{"formula": "YCo4B", "sg": "P6/mmm", "xc": "GGA-PBE", "magnetic moment [μB per atom]": 0.6, "expt.": "saturation moment per atom = 0.442 μB (CeCo4B type, 4.2 K)"}
{"formula": "Li2Pd2Sb", "sg": "R-3m", "xc": "GGA-PBE", "magnetic moment [μB per atom]": 0.0}
{"formula": "MoAsTeSe", "sg": "P-3m1", "xc": "r2SCAN+D4", "magnetic moment [μB per atom]": 0.0}
{"formula": "Ca2Pd2Cd", "sg": "Immm", "xc": "GGA-PBE", "magnetic moment [μB per atom]": 0.0}
{"formula": "AuNaS2", "sg": "C2/m", "xc": "r²SCAN", "magnetic moment [μB per atom]": 0.0}
{"formula": "RbGeI3", "sg": "R3c", "xc": "r²SCAN", "magnetic moment [μB per atom]": 0.0}
{"formula": "Ra2TlBi2", "sg": "Immm", "xc": "r2SCAN+rVV10", "magnetic moment [μB per atom]": 0.0}
{"formula": "RbZnSO4Cl", "sg": "P21/c", "xc": "r²SCAN", "magnetic moment [μB per atom]": 0.0}
{"formula": "Co2CrWB2", "sg": "Pmn21", "xc": "GGA-PBEsol", "magnetic moment [μB per atom]": 0.0}
{"formula": "CoBaKF6", "sg": "F-43m", "xc": "r2SCAN+U", "magnetic moment [μB per atom]": 0.0}
{"formula": "Na2Pd(CN)4", "sg": "I41/a", "xc": "HSE", "magnetic moment [μB per atom]": 0.0}
{"formula": "LiBiC2O6", "sg": "Pmc21", "xc": "r²SCAN", "magnetic moment [μB per atom]": 0.0}
{"formula": "SnPb3S4", "sg": "Pm", "xc": "r2SCAN+rVV10", "magnetic moment [μB per atom]": 0.0}
{"formula": "CaICl", "sg": "P213", "xc": "r²SCAN", "magnetic moment [μB per atom]": 0.0}
{"formula": "AlZnTi3", "sg": "I4mm", "xc": "r²SCAN", "remark": "the magnetic order is undecided", "magnetic moment [μB per atom]": 0.2}
{"formula": "Cr2NbN3", "sg": "P-6m2", "xc": "r²SCAN", "magnetic moment [μB per atom]": 0.0}
{"formula": "Bi2Tl2Ag", "sg": "Amm2", "xc": "r²SCAN", "magnetic moment [μB per atom]": 0.0}
{"formula": "ZnAl2SiP4", "sg": "P-42m", "xc": "r2SCAN+rVV10", "magnetic moment [μB per atom]": 0.0}
{"formula": "CdBiTe", "sg": "R-3m", "xc": "r2SCAN+D4", "magnetic moment [μB per atom]": 0.0}
{"formula": "ScHO", "sg": "F-43m", "xc": "r2SCAN+D4", "magnetic moment [μB per atom]": 0.0}
{"formula": "Zr3O", "sg": "R-3c", "xc": "r2SCAN+rVV10", "magnetic moment [μB per atom]": 0.0}
{"formula": "NbAgO3", "sg": "R3c", "xc": "r²SCAN", "magnetic moment [μB per atom]": 0.0}
{"formula": "Sc4CaP4", "sg": "I4/mmm", "xc": "r²SCAN", "magnetic moment [μB per atom]": 0.1}
{"formula": "PbHg2Pt3", "sg": "P6/mmm", "xc": "r²SCAN", "magnetic moment [μB per atom]": 0.0}
{"formula": "Li2CuAlSi2", "sg": "P-4m2", "xc": "r²SCAN", "magnetic moment [μB per atom]": 0.0}
{"formula": "AlSiSe", "sg": "R-3m", "xc": "r2SCAN+rVV10", "magnetic moment [μB per atom]": 0.0}
{"formula": "AlSr2SbO6", "sg": "C2/m", "xc": "r²SCAN", "magnetic moment [μB per atom]": 0.0}
{"formula": "NiLuLi2", "sg": "Cmcm", "xc": "GGA-PBEsol", "magnetic moment [μB per atom]": 0.0}
{"formula": "Y10Ge6C", "sg": "P-31m", "xc": "r²SCAN", "magnetic moment [μB per atom]": 0.0}
{"formula": "K2MgSe2", "sg": "Ibam", "xc": "r2SCAN+rVV10", "magnetic moment [μB per atom]": 0.0}
{"formula": "PbTlI3", "sg": "Cmcm", "xc": "rev-vdW-DF2", "magnetic moment [μB per atom]": 0.0}
{"formula": "NiLi2H2", "sg": "I4/mmm", "xc": "r²SCAN", "remark": "the magnetic order is undecided", "magnetic moment [μB per atom]": 0.0}